Relaxed structures from a DFT study of SiHI2 adsorbed on Si-terminated Mo3Si(110) precovered with 4.4 Cl per nm²

They can include metastable forms and reference structures, such as a clean host or a free molecule. Learned potentials proposed many of the starting structures, and made any amorphous part.

A slab (Cl6HI2Mo48Si25), relaxed in rev-vdW-DF2 with the first 32 atoms held:
82
Lattice="11.9807 0 0 -3.9936 11.2955 0 0 0 22.5" pbc="T T F"
Si 5.99 0 6
Si 9.984 1.412 6
Si 1.997 2.824 6
Si 5.99 4.236 6
Si -1.997 5.648 6
Si 1.997 7.06 6
Si 5.99 8.472 6
Si -1.997 9.884 6
Mo 0.499 0.706 6.865
Mo 3.494 0.706 6.865
Mo -0.499 3.53 6.865
Mo 8.486 3.53 6.865
Mo 4.493 6.354 6.865
Mo 7.488 6.354 6.865
Mo 0.499 9.178 6.865
Mo 3.494 9.178 6.865
Mo 7.987 0.706 7.729
Mo 5.99 2.118 7.729
Mo 3.994 3.53 7.729
Mo 1.997 4.942 7.729
Mo 0 6.354 7.729
Mo -1.997 7.766 7.729
Mo 7.987 9.178 7.729
Mo 5.99 10.589 7.729
Mo 1.498 2.118 8.594
Mo 10.483 2.118 8.594
Mo 6.489 4.942 8.594
Mo 9.485 4.942 8.594
Mo 2.496 7.766 8.594
Mo 5.491 7.766 8.594
Mo -1.498 10.589 8.594
Mo 1.498 10.589 8.594
Si 0.001 0.001 9.447
Si 3.994 1.413 9.441
Si 7.987 2.817 9.443
Si 0.001 4.234 9.437
Si 3.983 5.641 9.427
Si 7.998 7.065 9.424
Si -0.005 8.475 9.438
Si 3.993 9.89 9.444
Mo 9.445 0.62 10.341
Mo 6.532 0.79 10.339
Mo 5.442 3.433 10.334
Mo 2.531 3.621 10.334
Mo 1.434 6.28 10.312
Mo -1.44 6.438 10.316
Mo -2.53 9.084 10.336
Mo 6.541 9.273 10.333
Mo 1.999 0.712 11.1
Mo 10.006 3.544 11.117
Mo 7.982 4.942 11.124
Mo 5.99 6.354 11.066
Mo 3.998 7.764 11.124
Mo 1.973 9.16 11.122
Mo 0.012 2.133 11.177
Mo -0.003 10.584 11.17
Mo 4.398 1.93 12.12
Mo 7.574 2.3 12.11
Mo 3.588 5.121 12.075
Mo 8.389 7.574 12.077
Mo 4.409 10.402 12.111
Mo 7.578 10.77 12.118
Mo 0.414 4.886 12.227
Mo -0.428 7.845 12.254
Si 5.999 0.041 12.711
Si 9.98 1.371 12.711
Si 1.977 2.903 12.725
Si 6 4.202 12.692
Si 9.973 5.665 12.672
Si 2.01 7.03 12.674
Si 5.987 8.5 12.694
Si -1.977 9.835 12.701
H -0.519 7.712 14.094
Si 0.071 6.153 14.341
Cl 3.194 2.105 14.421
Cl 8.794 2.153 14.429
Cl 4.795 5.01 14.391
Cl 7.212 7.692 14.393
Cl 3.176 10.538 14.432
Cl -3.15 10.583 14.425
I -1.88 5.647 15.924
I 1.917 6.939 15.921

A slab (Cl6HI2Mo48Si25), relaxed in rev-vdW-DF2 with the first 32 atoms held:
82
Lattice="11.9807 0 0 -3.9936 11.2955 0 0 0 22.5" pbc="T T F"
Si 5.99 0 6
Si 9.984 1.412 6
Si 1.997 2.824 6
Si 5.99 4.236 6
Si -1.997 5.648 6
Si 1.997 7.06 6
Si 5.99 8.472 6
Si -1.997 9.884 6
Mo 0.499 0.706 6.865
Mo 3.494 0.706 6.865
Mo -0.499 3.53 6.865
Mo 8.486 3.53 6.865
Mo 4.493 6.354 6.865
Mo 7.488 6.354 6.865
Mo 0.499 9.178 6.865
Mo 3.494 9.178 6.865
Mo 7.987 0.706 7.729
Mo 5.99 2.118 7.729
Mo 3.994 3.53 7.729
Mo 1.997 4.942 7.729
Mo 0 6.354 7.729
Mo -1.997 7.766 7.729
Mo 7.987 9.178 7.729
Mo 5.99 10.589 7.729
Mo 1.498 2.118 8.594
Mo 10.483 2.118 8.594
Mo 6.489 4.942 8.594
Mo 9.485 4.942 8.594
Mo 2.496 7.766 8.594
Mo 5.491 7.766 8.594
Mo -1.498 10.589 8.594
Mo 1.498 10.589 8.594
Si 3.99 1.419 9.429
Si 0.006 4.237 9.444
Si 3.988 5.651 9.432
Si 7.994 7.066 9.43
Si 0.009 8.492 9.441
Si 4.004 9.879 9.435
Si -3.985 11.291 9.434
Si 7.979 2.812 9.463
Mo 9.441 0.627 10.322
Mo 6.529 0.771 10.341
Mo 5.447 3.447 10.323
Mo 2.53 3.64 10.333
Mo 1.43 6.279 10.334
Mo -1.431 6.443 10.275
Mo 6.576 9.256 10.332
Mo -2.539 9.078 10.351
Mo 2.004 0.709 11.082
Mo 9.998 3.532 11.118
Mo 7.988 4.952 11.136
Mo 5.997 6.363 11.12
Mo 3.985 7.759 11.104
Mo 1.994 9.185 11.14
Mo 0.006 2.124 11.165
Mo 0.018 10.6 11.153
Mo 4.37 10.459 12.041
Mo 4.423 1.942 12.055
Mo 7.541 2.226 12.133
Mo 3.588 5.146 12.09
Mo 7.609 10.795 12.097
Mo 8.371 7.582 12.2
Mo -0.442 7.867 12.228
Mo 0.429 4.818 12.258
Si -1.942 5.681 12.571
Si 9.963 1.359 12.713
Si 2.019 2.855 12.685
Si 6.003 4.165 12.698
Si 1.947 7.032 12.694
Si 6.014 8.486 12.677
Si -1.953 9.869 12.697
Si 6.029 0.022 12.868
Cl 3.174 2.097 14.411
Cl 4.835 5.016 14.408
Cl 4.994 9.337 14.442
Cl -3.199 10.659 14.408
Cl 8.848 2.102 14.491
Si -0.71 7.427 14.631
Cl 1.708 10.861 14.924
I 8.637 7.164 15.095
I 0.192 4.989 15.177
H -0.344 8.111 15.92

A slab (Cl6HI2Mo48Si25), relaxed in rev-vdW-DF2 with the first 32 atoms held:
82
Lattice="11.9807 0 0 -3.9936 11.2955 0 0 0 22.5" pbc="T T F"
Si 5.99 0 6
Si 9.984 1.412 6
Si 1.997 2.824 6
Si 5.99 4.236 6
Si -1.997 5.648 6
Si 1.997 7.06 6
Si 5.99 8.472 6
Si -1.997 9.884 6
Mo 0.499 0.706 6.865
Mo 3.494 0.706 6.865
Mo -0.499 3.53 6.865
Mo 8.486 3.53 6.865
Mo 4.493 6.354 6.865
Mo 7.488 6.354 6.865
Mo 0.499 9.178 6.865
Mo 3.494 9.178 6.865
Mo 7.987 0.706 7.729
Mo 5.99 2.118 7.729
Mo 3.994 3.53 7.729
Mo 1.997 4.942 7.729
Mo 0 6.354 7.729
Mo -1.997 7.766 7.729
Mo 7.987 9.178 7.729
Mo 5.99 10.589 7.729
Mo 1.498 2.118 8.594
Mo 10.483 2.118 8.594
Mo 6.489 4.942 8.594
Mo 9.485 4.942 8.594
Mo 2.496 7.766 8.594
Mo 5.491 7.766 8.594
Mo -1.498 10.589 8.594
Mo 1.498 10.589 8.594
Si 0 -0.001 9.441
Si 3.994 1.415 9.44
Si 7.989 2.822 9.445
Si 0 4.232 9.434
Si 3.986 5.641 9.423
Si 8 7.062 9.426
Si -0.007 8.471 9.438
Si 3.993 9.887 9.445
Mo 9.441 0.618 10.341
Mo 6.53 0.79 10.334
Mo 5.441 3.434 10.335
Mo 2.536 3.623 10.34
Mo 1.44 6.268 10.307
Mo -1.435 6.44 10.328
Mo -2.533 9.077 10.338
Mo 6.541 9.272 10.332
Mo 1.997 0.711 11.092
Mo 10.005 3.544 11.118
Mo 7.999 4.95 11.134
Mo 5.995 6.352 11.068
Mo 3.993 7.758 11.124
Mo 1.969 9.157 11.117
Mo 0.005 2.125 11.163
Mo -0.005 10.586 11.162
Mo 4.4 1.928 12.119
Mo 7.573 2.298 12.107
Mo 3.605 5.134 12.078
Mo 8.39 7.557 12.091
Mo 4.4 10.393 12.105
Mo 7.566 10.776 12.117
Mo 0.435 4.837 12.248
Mo -0.418 7.903 12.242
Si 1.961 6.999 12.641
Si 5.994 0.035 12.707
Si 9.975 1.378 12.712
Si 1.974 2.871 12.711
Si 6.012 4.204 12.686
Si -1.935 5.689 12.688
Si 5.985 8.498 12.688
Si -2 9.864 12.68
Cl 3.165 2.108 14.426
Cl 8.732 2.128 14.413
Cl 4.795 4.987 14.393
Cl 7.192 7.709 14.402
Cl 3.157 10.498 14.425
Cl -3.157 10.59 14.425
Si 0.699 5.262 14.693
I -0.243 7.766 15.129
H 1.989 5.492 15.422
I -0.551 3.893 16.377

A slab (Cl6HI2Mo48Si25), relaxed in rev-vdW-DF2 with the first 32 atoms held:
82
Lattice="11.9807 0 0 -3.9936 11.2955 0 0 0 22.5" pbc="T T F"
Si 5.99 0 6
Si 9.984 1.412 6
Si 1.997 2.824 6
Si 5.99 4.236 6
Si -1.997 5.648 6
Si 1.997 7.06 6
Si 5.99 8.472 6
Si -1.997 9.884 6
Mo 0.499 0.706 6.865
Mo 3.494 0.706 6.865
Mo -0.499 3.53 6.865
Mo 8.486 3.53 6.865
Mo 4.493 6.354 6.865
Mo 7.488 6.354 6.865
Mo 0.499 9.178 6.865
Mo 3.494 9.178 6.865
Mo 7.987 0.706 7.729
Mo 5.99 2.118 7.729
Mo 3.994 3.53 7.729
Mo 1.997 4.942 7.729
Mo 0 6.354 7.729
Mo -1.997 7.766 7.729
Mo 7.987 9.178 7.729
Mo 5.99 10.589 7.729
Mo 1.498 2.118 8.594
Mo 10.483 2.118 8.594
Mo 6.489 4.942 8.594
Mo 9.485 4.942 8.594
Mo 2.496 7.766 8.594
Mo 5.491 7.766 8.594
Mo -1.498 10.589 8.594
Mo 1.498 10.589 8.594
Si 0.007 0.014 9.432
Si 4.012 1.4 9.426
Si 7.988 2.821 9.434
Si -0.012 4.245 9.433
Si 7.993 7.059 9.442
Si -0.003 8.47 9.431
Si 3.988 9.889 9.437
Si 3.988 5.638 9.465
Mo 9.425 0.623 10.325
Mo 5.448 3.442 10.328
Mo 2.538 3.596 10.334
Mo 1.452 6.271 10.326
Mo -1.47 6.455 10.334
Mo -2.563 9.098 10.329
Mo 6.548 9.268 10.271
Mo 6.593 0.795 10.364
Mo 1.995 0.713 11.125
Mo 0.018 2.12 11.12
Mo 9.973 3.503 11.115
Mo 6.004 6.369 11.109
Mo 3.996 7.783 11.149
Mo 2.006 9.184 11.127
Mo -0.011 10.575 11.096
Mo 7.992 4.94 11.171
Mo 4.337 1.964 12.027
Mo 0.421 4.757 12.047
Mo 3.526 5.042 12.125
Mo -0.408 7.961 12.088
Mo 8.409 7.641 12.249
Mo 4.405 10.457 12.239
Mo 7.568 10.68 12.197
Mo 7.688 2.353 12.254
Si 6.043 8.523 12.576
Si 10.015 1.337 12.663
Si 5.97 4.244 12.669
Si -1.981 5.684 12.692
Si 2.004 6.986 12.704
Si -2.038 9.849 12.687
Si 2.014 11.286 12.674
Si 2.011 2.844 12.862
Cl 4.871 0.83 14.364
Cl -0.861 4.88 14.405
Cl 0.814 7.818 14.411
Cl 4.901 4.838 14.472
Cl 7.705 2.548 14.632
Si 7.309 10.325 14.626
Cl 1.694 2.386 14.917
I 4.696 10.244 15.138
I 8.113 7.839 15.165
H 7.773 10.998 15.888

A slab (Cl6HI2Mo48Si25), relaxed in rev-vdW-DF2 with the first 32 atoms held:
82
Lattice="11.9807 0 0 -3.9936 11.2955 0 0 0 22.5" pbc="T T F"
Si 5.99 0 6
Si 9.984 1.412 6
Si 1.997 2.824 6
Si 5.99 4.236 6
Si -1.997 5.648 6
Si 1.997 7.06 6
Si 5.99 8.472 6
Si -1.997 9.884 6
Mo 0.499 0.706 6.865
Mo 3.494 0.706 6.865
Mo -0.499 3.53 6.865
Mo 8.486 3.53 6.865
Mo 4.493 6.354 6.865
Mo 7.488 6.354 6.865
Mo 0.499 9.178 6.865
Mo 3.494 9.178 6.865
Mo 7.987 0.706 7.729
Mo 5.99 2.118 7.729
Mo 3.994 3.53 7.729
Mo 1.997 4.942 7.729
Mo 0 6.354 7.729
Mo -1.997 7.766 7.729
Mo 7.987 9.178 7.729
Mo 5.99 10.589 7.729
Mo 1.498 2.118 8.594
Mo 10.483 2.118 8.594
Mo 6.489 4.942 8.594
Mo 9.485 4.942 8.594
Mo 2.496 7.766 8.594
Mo 5.491 7.766 8.594
Mo -1.498 10.589 8.594
Mo 1.498 10.589 8.594
Si -0.004 0.009 9.437
Si 3.999 1.418 9.437
Si 7.999 2.813 9.447
Si 0.002 4.236 9.442
Si 3.98 5.642 9.426
Si 7.995 7.067 9.427
Si 0.004 8.478 9.447
Si 4.002 9.891 9.439
Mo 6.547 0.776 10.32
Mo 5.448 3.431 10.331
Mo 2.53 3.623 10.333
Mo 1.438 6.291 10.313
Mo -1.437 6.439 10.313
Mo -2.526 9.08 10.332
Mo 6.54 9.285 10.341
Mo 9.427 0.606 10.373
Mo 2.004 0.715 11.088
Mo 10.004 3.546 11.116
Mo 7.981 4.939 11.126
Mo 5.989 6.34 11.054
Mo 4.002 7.775 11.129
Mo 0.014 2.136 11.175
Mo 1.995 9.189 11.163
Mo 0.004 10.599 11.151
Mo 4.397 1.95 12.101
Mo 7.561 2.279 12.13
Mo 3.59 5.121 12.072
Mo 8.409 7.574 12.068
Mo 7.61 10.8 12.098
Mo 0.418 4.899 12.232
Mo -0.418 7.852 12.243
Mo 4.351 10.351 12.258
Si 5.992 8.427 12.649
Si 6.03 0.097 12.687
Si 9.991 1.395 12.71
Si 1.965 2.922 12.724
Si 5.996 4.194 12.695
Si -2.002 5.667 12.669
Si 2.021 7.035 12.688
Si -1.959 9.843 12.692
H -0.527 7.731 14.074
Si 0.069 6.177 14.34
Cl 3.174 2.106 14.404
Cl 8.821 2.173 14.426
Cl 4.794 5.026 14.39
Cl 7.161 7.751 14.376
Cl -3.162 10.586 14.402
Cl 4.403 10.17 14.643
I 1.972 7.087 15.806
I -1.822 5.706 15.984

A slab (Cl6Mo48Si24), relaxed in rev-vdW-DF2 with the first 32 atoms held:
78
Lattice="11.9807 0 0 -3.9936 11.2955 0 0 0 22.5" pbc="T T F"
Si 5.99 0 6
Si 9.984 1.412 6
Si 1.997 2.824 6
Si 5.99 4.236 6
Si -1.997 5.648 6
Si 1.997 7.06 6
Si 5.99 8.472 6
Si -1.997 9.884 6
Mo 0.499 0.706 6.865
Mo 3.494 0.706 6.865
Mo -0.499 3.53 6.865
Mo 8.486 3.53 6.865
Mo 4.493 6.354 6.865
Mo 7.488 6.354 6.865
Mo 0.499 9.178 6.865
Mo 3.494 9.178 6.865
Mo 7.987 0.706 7.729
Mo 5.99 2.118 7.729
Mo 3.994 3.53 7.729
Mo 1.997 4.942 7.729
Mo 0 6.354 7.729
Mo -1.997 7.766 7.729
Mo 7.987 9.178 7.729
Mo 5.99 10.589 7.729
Mo 1.498 2.118 8.594
Mo 10.483 2.118 8.594
Mo 6.489 4.942 8.594
Mo 9.485 4.942 8.594
Mo 2.496 7.766 8.594
Mo 5.491 7.766 8.594
Mo -1.498 10.589 8.594
Mo 1.498 10.589 8.594
Si 0.003 0.011 9.432
Si 4.003 1.399 9.432
Si 7.977 2.827 9.43
Si -0.007 4.235 9.438
Si 7.987 7.045 9.433
Si 0.006 8.464 9.433
Si 3.979 9.878 9.431
Si 3.989 5.641 9.473
Mo 9.405 0.632 10.306
Mo 5.443 3.453 10.33
Mo 2.533 3.587 10.339
Mo 1.459 6.27 10.333
Mo -1.446 6.429 10.331
Mo -2.55 9.084 10.313
Mo 6.554 9.264 10.311
Mo 6.557 0.814 10.36
Mo 1.981 0.689 11.139
Mo 0.003 2.1 11.135
Mo 9.963 3.491 11.117
Mo 6.006 6.38 11.12
Mo 2.008 9.18 11.129
Mo -0.016 10.562 11.103
Mo 7.99 4.941 11.173
Mo 4.01 7.784 11.163
Mo 4.343 1.965 12.026
Mo 0.418 4.75 12.047
Mo 3.523 5.032 12.132
Mo 8.458 7.692 12.121
Mo -0.414 7.921 12.082
Mo 4.445 10.52 12.09
Mo 7.529 10.626 12.111
Mo 7.656 2.358 12.241
Si 9.989 1.318 12.67
Si 5.964 4.245 12.683
Si -1.989 5.694 12.705
Si 2.022 6.986 12.713
Si 6.052 8.527 12.687
Si -2.038 9.821 12.693
Si 2.027 11.277 12.682
Si 2.009 2.832 12.865
Cl 4.854 0.855 14.346
Cl -0.832 4.835 14.382
Cl 0.832 7.795 14.408
Cl 4.881 4.838 14.48
Cl 7.758 2.471 14.618
Cl 1.7 2.379 14.912
